First-principles data

Crystal	Symmetry	System	Functional	Shortest C–O separation, defect charge +4 [Å]	Shortest C–O separation, defect charge +2 [Å]	Shortest C–O separation, defect charge 0 [Å]
SnZn₂O₄	P4₁22, no. 91	C interstitial	DD-RSH-CAM	1.27	1.27	1.23